DFT results

DFT-PBE predicts that the (010) surface of hafnium titanium nitride (HfTi₂N₃) (space group C2/c, #15) (4.6 Å slab) (remark: doubtful: it includes the strain energy of another functional's geometry) has an E_surf of 2.89 J/m2.
DFT-PBE gives the (110) surface of MgLaAuAl (space group F-43m) (7.6 Å film) an E_surf of 0.81 J/m2.
WC gives the (001) surface of WMo₂ intermetallic (space group Fmmm, #69) (6.7 Å slab) (remark: doubtful: it includes the strain energy of another functional's geometry) an E_surf of 3.19 J/m2.
PBE+D3(BJ) predicts that a (0001)-oriented hcp elemental magnesium surface (space group P6₃/mmc, #194) (10.3 Å slab) (remark: doubtful: it includes the strain energy of another functional's geometry) has an E_surf of 0.80 J/m2. In experiments on Mg (P63/mmc), the mean surface energy is 0.79 J/m².
PET-OMAD-S (machine-learned potential) gives a (11-20)-oriented ordered Sn₀.₅Ge₀.₅Se₀.₅Te₀.₅ surface (space group R3m, #160) (4.2 Å slab) an E_surf of 0.25 J/m2.
SevenNet-l3i5 (machine-learned potential) gives a (0001)-oriented rh-diindium trioxide surface (4.9 Å slab) an E_surf of 1.04 J/m2.
vdW-DF gives a (11-20)-oriented PbSbAsO₆ surface (space group P312, #149) (10.4 Å slab) (remark: doubtful: it includes the strain energy of another functional's geometry) an E_surf of 0.81 J/m2.
DFT-PBEsol gives a (101)-oriented ThCr2Si2-type BaRh₂As₂ surface (space group I4/mmm, #139) (11.5 Å slab) an E_surf of 0.93 J/m2.
DFT-r2SCAN predicts that a (001)-oriented rock-salt strontium monosulfide surface (space group Fm-3m, #225) (14.8 Å slab) (remark: doubtful: it includes the strain energy of another functional's geometry) has an E_surf of 0.43 J/m2.
DFT-PBEsol predicts that the (100) surface of cadmium mercury zinc telluride (CdHgZnTe₃) (space group Imm2, #44) (4.5 Å slab) has an E_surf of 0.22 J/m2.
DFT-r2SCAN gives a (001)-oriented C54 titanium digermanide surface (space group Fddd, #70) (8.8 Å slab) (remark: doubtful: it includes the strain energy of another functional's geometry) an E_surf of 1.67 J/m2.
DFT-PBEsol predicts that a (110)-oriented ordered Ge₀.₅Si₀.₅O₂ surface (space group I4₁md, #109) (8.6 Å slab) has an E_surf of 1.14 J/m2.
PET-OMat-S (machine-learned potential) gives the (010) surface of Fe2PtNi (space group C2/m) (6.7 Å film) an E_surf of 2.14 J/m2.
PET-OMAD-S (machine-learned potential) predicts that the (10-11) surface of LaAu2 (space group P6/mmm) (10.8 Å film) has an E_surf of 0.72 J/m2.
PET-OMAD-S (machine-learned potential) predicts that a (11-20)-oriented TiTaCN surface (space group R3m, #160) (6.1 Å slab) has an E_surf of 3.31 J/m2.
PET-OMat-S (machine-learned potential) gives the (110) surface of titanium tantalum oxide (TiTaO₄) (space group I4₁md, #109) (7.1 Å slab) an E_surf of 0.84 J/m2.